First-principles data

ZrN (zirconium nitride) [Fm$\bar{3}$m], one O atom captured by the N monovacancy by DFT (r2SCAN) (remark: not checked against measurements) => base-10 logarithm of the number of vacancies per host atom needed to bind half of the oxygen atoms at 100 °C -55.2, base-10 logarithm of the number of vacancies per host atom needed to bind half of the oxygen atoms at 400 °C -30.9, base-10 logarithm of the number of vacancies per host atom needed to bind half of the oxygen atoms at 800 °C -19.6
V$_2$N (divanadium nitride) [P$\bar{3}$1m], one O atom captured by the V monovacancy by PBEsol on rescaled r²SCAN geometries (remark: not checked against measurements) => base-10 logarithm of the number of vacancies per host atom needed to bind half of the oxygen atoms at 100 °C -14.4, base-10 logarithm of the number of vacancies per host atom needed to bind half of the oxygen atoms at 400 °C -8.1, base-10 logarithm of the number of vacancies per host atom needed to bind half of the oxygen atoms at 800 °C -5.2